Calculated properties

PBE run on La2YNbO7 (space group Ama2) (remark: doubtful: it includes the strain energy of another functional's geometry) finished: enthalpy of mixing ΔH_mix from the Cmcm end members La₃NbO₇ and Y₃NbO₇ = -13.19 meV/atom